DFT-PBEsol gives an ordered alloy with Ni on 1 of 16 Cu sites in Cu in Fm-3m (neutral Cu15Ni cell of symmetry Im-3m, in tension along [110], other stresses relaxed) a true stress at 10% elongation of 5.38 GPa.

DFT-r2SCAN predicts that an Ru atom inserted into amorphous TeO₂ (in the +2 charge state, mean over the most stable site of each cell) (remark: a learned potential made the glass) has a Bader charge of Ru of 1.54 e and a net spin magnetization of 2 μ_B.